compound  system  theory  remark  result
InF3(01-12)  ligand transfer F* + SiCl2(CH3)2 → Cl* + SiFCl(CH3)2, which hands Cl to a top In atom (originally bonded to 6 F), 1.17 nm² cell  ωB97M-V//r2SCAN+rVV10  not checked against measurements  ΔE of the deepest bound state found vs. the separated reactants -1.43 eV; energy change from the most tightly bound state found to the separated products 0.64 eV
alpha-AlF₃ (011̄2), 6-fold coordinated site  ligand transfer F* + Al(C2H5)3 → C2H5* + AlF(C2H5)2, which hands C2H5 to a top Al atom (originally bonded to 6 F), A = 1.92 nm² per surface cell  RPBE//r2SCAN+rVV10  not checked against measurements  ΔE of the deepest bound state found vs. the separated reactants -0.44 eV
fluorinated β-Ga₂O₃ (010) surface with an F coverage of 11.6 nm⁻²  ligand transfer F* + AlCl(CH3)2 → Cl* + AlF(CH3)2, which hands Cl to a top Ga atom (originally bonded to 3 F and 2 O), A = 1.37 nm² per surface cell  r2SCAN+rVV10  not checked against measurements; the surface is metastable, as it has a lower form  ΔE of the deepest bound state found vs. the separated reactants -3.23 eV
β-PbF₂(111) slab  ligand transfer F* + SiCl2(CH3)2 → Cl* + SiFCl(CH3)2, which hands Cl to a top Pb atom (originally bonded to 7 F), A = 1.35 nm² per surface cell  r2SCAN+rVV10  not checked against measurements  ΔE of the deepest bound state found vs. the separated reactants -1.58 eV